First-principles data

Task: estimate the GGA-PBEsol result for a magnesium-on-tin substitution (Mg_Sn) in SnIn4 (C2/m) (site fraction 1/6) (remark: doubtful: the k-mesh, or the interpolation on it, may be too coarse).
Answer: a-axis length 9.536 Å, unit-cell parameter b 8.877 Å and lattice parameter c 6.354 Å

Q: What does r²SCAN give for a bromine-on-selenium substitution (Br_Se) (next to 1 Ta and 2 W) in a sheet of WTaS2Se2 (site fraction 1/12) (remark: doubtful)?
A: The work function Φ is 5.81 eV.

Q: What does GGA-PBEsol give for RhIr3Y2 (R-3m)?
A: The bulk modulus K is 207 GPa.

Task: estimate the GGA-PBEsol result for the (110) surface of YSc2Cu (Cmcm) (12.7 Å film).
Answer: E_surf 1.44 J m-2